Simulation summary

Calculations on Ruddlesden–Popper Sr4V3O10 with r²SCAN yield a difference in %R between polarizations (λ = 633 nm) of 3 points, a mean imaginary relative permittivity ε″ due to interband transitions in the 800–2500 nm range of 3.9, a mean absorption cross section per unit volume of a small sphere in water at wavelengths from 700 to 1350 nm of 18.8 μm² per μm³ and a mean absorption cross section per unit volume of a small sphere in water at wavelengths from 400 to 700 nm of 2.6 μm² per μm³.
With r²SCAN, we obtain for yttrium bismuth oxide (Y2BiO2) in I4/mmm a difference in %R between polarizations (λ = 633 nm) of 64 points, a mean imaginary relative permittivity ε″ due to interband transitions in the 800–2500 nm range of 1.4, a mean absorption cross section per unit volume of a small sphere in water at wavelengths from 700 to 1350 nm of 2.9 μm² per μm³ and a mean absorption cross section per unit volume of a small sphere in water at wavelengths from 400 to 700 nm of 27.2 μm² per μm³.
With r²SCAN, we obtain for silver bromide (Ag2Br) in Cmcm a difference in %R between polarizations (λ = 633 nm) of 35 points.
With r2SCAN+rVV10, we obtain for Li7MgCu4Ge3Si in P-43m a difference in %R between polarizations (λ = 633 nm) of 0 points and an a* minus b* in the CIE L*a*b* colour space of 76.
Calculations on sodium tungsten oxide (Na3W2O7) in Cmc21 with r2SCAN+rVV10 yield a difference in %R between polarizations (λ = 633 nm) of 15 points.
Calculations on calcium hafnium nitride (CaHf3N4) in Pm-3m with r²SCAN yield a difference in %R between polarizations (λ = 633 nm) of 0 points, a mean imaginary relative permittivity ε″ due to interband transitions in the 800–2500 nm range of 1.7, a mean absorption cross section per unit volume of a small sphere in water at wavelengths from 700 to 1350 nm of 6.6 μm² per μm³ and a mean absorption cross section per unit volume of a small sphere in water at wavelengths from 400 to 700 nm of 38.1 μm² per μm³.
Calculations on potassium barium tantalum oxide (KBa3Ta4O12) in Im-3m with r²SCAN yield a difference in %R between polarizations (λ = 633 nm) of 0 points, a mean imaginary relative permittivity ε″ due to interband transitions in the 800–2500 nm range of 0.5, a mean absorption cross section per unit volume of a small sphere in water at wavelengths from 700 to 1350 nm of 53.9 μm² per μm³ and a mean absorption cross section per unit volume of a small sphere in water at wavelengths from 400 to 700 nm of 6.1 μm² per μm³.
Calculations on sodium gallium oxide (Na2Ga11O17) in R-3m with r²SCAN yield a difference in %R between polarizations (λ = 633 nm) of 0 points, a mean imaginary relative permittivity ε″ due to interband transitions in the 800–2500 nm range of 1.0, a mean absorption cross section per unit volume of a small sphere in water at wavelengths from 700 to 1350 nm of 20.8 μm² per μm³ and a mean absorption cross section per unit volume of a small sphere in water at wavelengths from 400 to 700 nm of 0.9 μm² per μm³.
With r2SCAN+rVV10, we obtain for HgSiN in P-3m1 (wavelength: 633, thickness: 10) a difference in %R between polarizations (λ = 633 nm) of 67 points.
With r²SCAN, we obtain for Bi4Sc2In6Ga4O21 in Cm a difference in %R between polarizations (λ = 633 nm) of 12 points, a mean imaginary relative permittivity ε″ due to interband transitions in the 800–2500 nm range of 1.1, a mean absorption cross section per unit volume of a small sphere in water at wavelengths from 700 to 1350 nm of 28.6 μm² per μm³ and a mean absorption cross section per unit volume of a small sphere in water at wavelengths from 400 to 700 nm of 15.0 μm² per μm³.
With r2SCAN+rVV10, we obtain for KLiBa2Ag2Te6 in Pmmn a difference in %R between polarizations (λ = 633 nm) of 43 points and an a* minus b* in the CIE L*a*b* colour space of 38.
Calculations on LiPd3Ge2O6 in C2/m with r²SCAN yield a difference in %R between polarizations (λ = 633 nm) of 12 points, a mean imaginary relative permittivity ε″ due to interband transitions in the 800–2500 nm range of 4.6, a mean absorption cross section per unit volume of a small sphere in water at wavelengths from 700 to 1350 nm of 12.7 μm² per μm³ and a mean absorption cross section per unit volume of a small sphere in water at wavelengths from 400 to 700 nm of 28.4 μm² per μm³.
Calculations on Mg2Ti5N7 in C2/m with r²SCAN yield a difference in %R between polarizations (λ = 633 nm) of 17 points, a mean imaginary relative permittivity ε″ due to interband transitions in the 800–2500 nm range of 14.9, a mean absorption cross section per unit volume of a small sphere in water at wavelengths from 700 to 1350 nm of 19.9 μm² per μm³ and a mean absorption cross section per unit volume of a small sphere in water at wavelengths from 400 to 700 nm of 14.3 μm² per μm³.
Calculations on C20H56Br in Pm (wavelength: 633, thickness: 10) with r²SCAN yield a difference in %R between polarizations (λ = 633 nm) of 74 points.
Calculations on WN2H2 in P-3m1 with r²SCAN yield a difference in %R between polarizations (λ = 633 nm) of 61 points.
With r2SCAN+rVV10, we obtain for Mg2PdAgGeSb in R3m a difference in %R between polarizations (λ = 633 nm) of 2 points and an a* minus b* in the CIE L*a*b* colour space of 54.
Calculations on ScTiN2 in R-3m with r²SCAN yield a difference in %R between polarizations (λ = 633 nm) of 7 points, a mean imaginary relative permittivity ε″ due to interband transitions in the 800–2500 nm range of 4.5, a mean absorption cross section per unit volume of a small sphere in water at wavelengths from 700 to 1350 nm of 17.7 μm² per μm³ and a mean absorption cross section per unit volume of a small sphere in water at wavelengths from 400 to 700 nm of 22.6 μm² per μm³.
With r²SCAN, we obtain for perovskite CaNbO3 (wavelength: 633, thickness: 10) a difference in %R between polarizations (λ = 633 nm) of 34 points.
Calculations on Sr2La4Bi3O4Te in P4/mmm with r²SCAN yield a difference in %R between polarizations (λ = 633 nm) of 9 points and an a* minus b* in the CIE L*a*b* colour space of 28.
With r²SCAN, we obtain for the Ba-Ca-Pd compound BaCa8Pd in P-31m a difference in %R between polarizations (λ = 633 nm) of 3 points, a mean imaginary relative permittivity ε″ due to interband transitions in the 800–2500 nm range of 32.2, a mean absorption cross section per unit volume of a small sphere in water at wavelengths from 700 to 1350 nm of 6.1 μm² per μm³ and a mean absorption cross section per unit volume of a small sphere in water at wavelengths from 400 to 700 nm of 67.5 μm² per μm³.
Calculations on barium strontium hafnium nitride (BaSr2Hf6N9) in P-3m1 with r²SCAN yield a difference in %R between polarizations (λ = 633 nm) of 13 points, a mean imaginary relative permittivity ε″ due to interband transitions in the 800–2500 nm range of 4.6, a mean absorption cross section per unit volume of a small sphere in water at wavelengths from 700 to 1350 nm of 31.3 μm² per μm³ and a mean absorption cross section per unit volume of a small sphere in water at wavelengths from 400 to 700 nm of 9.0 μm² per μm³.
With r²SCAN, we obtain for In6SnO7(OH)7 in P1 (wavelength: 633, thickness: 10) a difference in %R between polarizations (λ = 633 nm) of 2 points, a mean absorption cross section per unit volume of a small sphere in water at wavelengths from 400 to 700 nm of 0.8 μm² per μm³, a mean absorption cross section per unit volume of a small sphere in water at wavelengths from 700 to 1350 nm of 24.7 μm² per μm³ and a mean imaginary relative permittivity ε″ due to interband transitions in the 800–2500 nm range of 0.6.
Calculations on BaSeF in C2/m with r²SCAN yield a difference in %R between polarizations (λ = 633 nm) of 62 points, a mean imaginary relative permittivity ε″ due to interband transitions in the 800–2500 nm range of 1.6, a mean absorption cross section per unit volume of a small sphere in water at wavelengths from 700 to 1350 nm of 37.0 μm² per μm³ and a mean absorption cross section per unit volume of a small sphere in water at wavelengths from 400 to 700 nm of 6.0 μm² per μm³.
With r²SCAN, we obtain for YSiS in P3m1 (wavelength: 633, thickness: 10) a difference in %R between polarizations (λ = 633 nm) of 11 points and an a* minus b* in the CIE L*a*b* colour space of 40.